With r²SCAN on r²SCAN+rVV10 geometries, we obtain for an m-Hf0.5Zr0.5O2 (001) slab in vacuum (P21/c, 6 cation layers) (Hf and Zr in alternate planes, 2×1 cell, bare, doped with 1 Sr for Hf and 1 O vacancy per 53 Å² cell, dopants in the middle layers) (remark: not checked against measurements; its sign can depend on which middle layer the dopants took) a change on doping in the vacuum-level step (face with the higher vacuum level before doping minus face with the lower vacuum level before doping) of -0.57 eV. Calculations on C on O's site next to Si on Al's site in alpha-Al2O3 (R-3c) (charge +1, spin 1, about C1 symmetry, nucleus: Al with 5 O at 1.81 to 1.99 Å and 1 C at 2.18 Å, 2.18 Å from the atom with the most spin) with r²SCAN on HSE06 geometries yield a quadrupole coupling eQVzz/h of ²⁷Al of 4.28 MHz and a net spin on the atom (in its Voronoi cell) of 0.067 electrons. With harmonic transition-state theory on RPBE//rev-vdW-DF2, we obtain for the reaction BH3* → BH2* + H* on Mo(321) precovered with 3.6 N(CH3)2 per nm² (1.11 nm² cell) (remark: any barrier to entering the layer is left out) a log10 of the reaction probability per collision from the gas (300 °C, if the layer doesn't block it) of 0.0. Calculations on N on O's site next to Si on Al's site in rhombohedral LaAlO3 (R-3c) (charge 0, C1 symmetry, local vibrational mode: the only one, mainly a stretch of Si-N) with RPBE at r²SCAN's lattice (remark: its lab check passed, but had no case like this) yield a harmonic wavenumber of 854 cm-1. With transition-state theory with Eckart tunneling on ωB97M-V//ωB97X-D3(BJ), we obtain for the gas-phase reaction Hf(CH3)2Cp2 + SiH3OSiOSiH3 → Hf(Si(CH3)(OSiH3)2)(CH3)Cp2 (second reactant: a molecular model of a twofold Si, which is a silylene; surface modeled: silica) (remark: not checked against measurements; overstated, as the saddle lies below the reactants) a log10 of the reaction probability per collision (100 °C, high-pressure limit) of -4.9, a log10 of the reaction probability per collision (200 °C, high-pressure limit) of -5.4, a log10 of the reaction probability per collision (300 °C, high-pressure limit) of -5.7 and a log10 of the reaction probability per collision (400 °C, high-pressure limit) of -5.9. With r²SCAN+rVV10//rev-vdW-DF2, we obtain for PH* → H* + P* on Al-terminated NiAl(100) (remark: not checked against measurements) a reaction energy (each species adsorbed separately) of -0.63 eV. With LAK on r²SCAN geometries, we obtain for a Zn atom (bonded to 5 O; to 3 O without the defect; 2.44 Å from the defect) at interstitial H (charge -1; as a hydroxyl; nearest metals Zn at 2.4 Å, Zn at 2.7 Å, In at 2.7 Å, In at 2.9 Å and In at 2.9 Å) in a-InGaZnO (In:Ga:Zn = 3:1:1) (remark: such values missed their lab check; a learned potential made the glass; metals trap two of the electrons, and in HSE06 such forms are almost never as stable as charge +1; includes a lasting rearrangement of the glass) a quadrupole coupling C_Q of ⁶⁷Zn of -18.0 MHz. Calculations on a single indium adatom supported on monolayer HfS2 in the 1T phase with HSE06+D3(BJ)//r²SCAN+rVV10 (remark: the same calculation in r2SCAN+rVV10 missed its lab check on metal adatoms; D3's coefficients switch near this geometry; the program warned about an electronic state; may depend on the cell and k-mesh) yield an adsorption energy from the free atom (negative if bound) of -2.281 eV. With HSE06 hybrid DFT, we obtain for a Li atom occupying a Ga lattice site neighboring a H interstitial defect in beta-Ga2O3 (charge 0, spin 1/2, on the Ga site with 4 O at a mean 1.84 Å, about C1 symmetry, nucleus: Ga with 6 O at 1.92 to 2.08 Å, 2.0 Å from the atom with the most spin) (remark: the sign means little, as η is near 1) a quadrupole coupling eQVzz/h of ⁶⁹Ga of 9.51 MHz and a field-gradient asymmetry η of 0.93. Calculations on a parallel bilayer of CdI2-type ZnBr2 on HfSe2 sliding from AbC AbC to AbC BcA stacking (sites lettered from the bottom, anions in capitals, strained to a common lattice) with optB86b-vdW (remark: not checked against measurements; sensitive to the choice of valence shells) yield an interlayer binding energy (in AbC AbC stacking) of 19.18 meV/Å², a sliding barrier (out of AbC AbC stacking) of 18.69 meV per unit cell, a sliding barrier per area (out of AbC AbC stacking) of 1.551 meV/Å², a sliding barrier (out of AbC BcA stacking) of 7.51 meV per unit cell and a peak interlayer shear stress (out of AbC AbC stacking) of 318 MPa. Calculations on interstitial nitrogen near the interface of SiO2 on Si3N4 (5.9 Å into the amorphous Si3N4 from interface 1, bonded to 3 Si at charge +1, bonded to 3 Si at charge -1) with r2SCAN meta-GGA (remark: one site in one model; the defect moves or rebonds away from this site; the same calculation in HSE06 missed its lab check) yield an effective correlation energy U (charge 0) of 0.94 eV. Calculations on Sn migration by the vacancy mechanism in BN (F-43m) (path: the lowest for long-range travel, on B's site, paired with a vacancy of B, charge -2) with r2SCAN meta-GGA (remark: not checked against measurements) yield a migration barrier at a hydrostatic volume change of -1.5% of 4.204 eV, a migration barrier at a hydrostatic volume change of +1.5% of 4.105 eV, a migration barrier at -2% biaxial strain in the (001) plane in the most favourable orientation of 4.300 eV, a migration barrier at +2% biaxial strain in the (001) plane in the most favourable orientation of 4.007 eV, a migration barrier at -1% strain under uniaxial stress along [110] in the most favourable orientation of 4.295 eV and a migration barrier at +1% strain under uniaxial stress along [110] in the most favourable orientation of 4.083 eV.